Calculated properties

tantalum disilicide (TaSi2) in P3212, #153, neutral vacancy on the Si sublattice (V_Si), 27-atom cell, Ta-rich / GGA-PBEsol / defect formation enthalpy ΔHf: 1.64 eV